Formula & Case & Theory & Remark & Result \\
\hline
adsorbed AlCl3 on the Al-terminated γ-phase TiAl(110) slab with a preadsorbed Br coverage of 7.3 nm⁻² & 1.37 nm² surface supercell & rev-vdW-DF2 & the surface itself rearranges; an adsorbed state may be short-lived; the layer has a lower arrangement that the search missed; may include a further rebuilding of the surface & shortest interfacial Cl–Al bond, adsorbate Cl to surface Al 2.42 angstrom; max. Al-Cl bond length (adsorbate) 2.24 angstrom \\
Cl$_2$ adsorbed on an amorphous Al$_2$O$_3$ surface carrying 7.2 F per nm² & coverage 0.90 per nm², intact & r2SCAN+rVV10 & one small patch, and a learned potential made the glass; the surface is metastable, as it has a lower form & closest bonding distance of adsorbate Cl to surface Al 2.62 angstrom; largest-magnitude change in Cl-Cl bond length on adsorption (signed) 0.016 angstrom \\